Calculated properties

Calculations on GaBP2 [R3m] (-1.5% biaxial strain in the (0001) plane) with PET-OMat-S+D3(BJ) (machine-learned potential) yield an energy relative to the unstrained structure of 4.649 meV atom⁻¹ and an average in-plane stress (tensile positive) of -3.285 GPa. With PET-OMat-S (machine-learned potential), we obtain for dhcp Al (+3% biaxial strain in the (0001) plane) an energy relative to the unstrained structure of 9.416 meV atom⁻¹ and an average in-plane stress (tensile positive) of 2.880 GPa.